Simulation summary

Sc2GeSe4 (space group P-1) by PET-OMat-S (machine-learned potential) => shear modulus (Hill average) 24.24 GPa, Young's modulus (Hill average) 61.94 GPa, highest zone-centre vibration of the computed cell 283.8 cm⁻¹, energy relative to the C2/m order 13.93 meV/atom, Poisson's ratio (Hill average) 0.278, longitudinal speed of sound in a polycrystal 4.137 km/s
Li3VTe4 (space group P-43m) by PET-OMAD-S (machine-learned potential) => shear modulus (Hill average) 1.87 GPa, Young's modulus (Hill average) 5.14 GPa, elastic constant C11 16.61 GPa, elastic constant C12 2.14 GPa, elastic constant C44 0.38 GPa, Poisson's ratio (Hill average) 0.377
InGa4P2As3 (space group Imm2) by PET-MAD-S 1.6 (machine-learned potential) => shear modulus (Hill average) 40.31 GPa, Young's modulus (Hill average) 100.4 GPa, Poisson's ratio (Hill average) 0.245, Vickers hardness (empirical estimate) 6.087 GPa, longitudinal speed of sound in a polycrystal 4.900 km/s, transverse speed of sound in a polycrystal 2.849 km/s
Al2W5 (space group R-3m) by EAM (force field) => shear modulus (Hill average) 92.79 GPa, Young's modulus (Hill average) 245.0 GPa, elastic constant C11 356.4 GPa, elastic constant C12 162.1 GPa, elastic constant C13 157.3 GPa, elastic constant C33 377.4 GPa
TiFeNi2 (space group I4/mmm) by PET-OMat-S (machine-learned potential) => shear modulus (Hill average) 70.56 GPa, Young's modulus (Hill average) 184.2 GPa, elastic constant C11 199.8 GPa, elastic constant C12 139.7 GPa, elastic constant C13 124.2 GPa, elastic constant C33 249.3 GPa
niobium diarsenide (NbAs2) (space group C2/m), relaxed from C2 by MACE-MPA-0 (machine-learned potential) => shear modulus (Hill average) 75.57 GPa, Young's modulus (Hill average) 192.4 GPa, energy relative to the C2/m structure 0.00 meV/atom, Poisson's ratio (Hill average) 0.273, longitudinal speed of sound in a polycrystal 5.705 km/s, transverse speed of sound in a polycrystal 3.189 km/s
AuPdNiGa (space group Pmmm) by MACE-MPA-0 (machine-learned potential) => shear modulus (Hill average) 51.91 GPa, Young's modulus (Hill average) 139.1 GPa, Poisson's ratio (Hill average) 0.340, longitudinal speed of sound in a polycrystal 4.172 km/s, transverse speed of sound in a polycrystal 2.054 km/s, elastic Debye temperature 281.1 K
Sc4AsSe4 (space group C2/m) by PET-OMAD-S (machine-learned potential) => shear modulus (Hill average) 38.01 GPa, Young's modulus (Hill average) 93.66 GPa, Poisson's ratio (Hill average) 0.232, longitudinal speed of sound in a polycrystal 4.733 km/s, transverse speed of sound in a polycrystal 2.796 km/s, elastic Debye temperature 330.9 K